DFT results

Formula & Symmetry & Method & Mean distance from the Ru site to its 13 nearest neighbours [Å] \\
\hline
Ru$_2$Ni$_6$GeSi$_3$ & Pm & GGA-PBEsol & 2.610 \\